AgZn₂AlSe₄ (#82) (temperature: 300) was studied in r2SCAN+rVV10, where its largest eigenvalue of κ_lat (r2SCAN, phonon BTE, T = 300 K) equals 2.80 W m⁻¹ K⁻¹, its isotopically pure average lattice thermal conductivity at 300 K (r2SCAN, BTE) equals 2.72 W m⁻¹ K⁻¹, its τ_4ph⁻¹/τ_tot⁻¹ for heat-carrying modes (r2SCAN-BTE, T = 300 K) equals 22.4 %, its phonon mean-free-path at a normalised accumulated thermal conductivity of 0.5 at 300 K (Peierls–Boltzmann equation, r²SCAN) equals 72.3 nm, its r2SCAN-BTE κl ∥ a at 300 K equals 2.80 W m⁻¹ K⁻¹ and its lattice contribution to the thermal conductivity along b at 300 K (Boltzmann transport, r2SCAN meta-GGA) equals 2.80 W m⁻¹ K⁻¹.
HgCd₂S₃ (#9) was studied in r2SCAN+rVV10, where its largest eigenvalue of κ_lat (r2SCAN, phonon BTE, T = 300 K) equals 1.02 W m⁻¹ K⁻¹.